DFT results

formula; symmetry; system; theory; result
cubic ordered Zr₀.₅Hf₀.₅Ru; No. 225; -; optB88-vdW; formation energy -0.77 eV per atom
tetragonal Sr₄NiAu; No. 123; -; rev-vdW-DF2; volume 34.4 Å³ per atom
rhombohedral BeZn₄SSe₄; No. 160; -; DFT (LDA); hole mass (harmonic mean over directions) 0.273 m_e
CaMgSe2; C2/m; -; DFT (LDA); formation energy -1.57 eV per atom
rhombohedral CdTiN₂; No. 166; -; AM05; electron effective mass 1.15 electron masses
hexagonal Pt₂B; No. 194; ε_biax = +2.25% in the (0001) plane, all other strains zero; hybrid DFT (HSE06); calculated band gap 0.00 eV
triclinic BiSb₃P₄O₄; No. 1; -; r2SCAN+D3(BJ); hole mass (harmonic mean over directions) 0.297 m_e
rhombohedral SrAg₂Se₂; No. 166; -; B3LYP; calculated smallest direct gap 1.286 eV